Computed values

crystal	functional	remark	segregation energy (from the like site 5.7 Å deep, negative if this site is favored) [eV]
Mo in place of one Al atom in the top plane of the Al-terminated NiAl(100) surface	r2SCAN+rVV10 on rescaled rev-vdW-DF2 geometries	the same calculation in rev-vdW-DF2 missed its lab check on pure metals	-0.41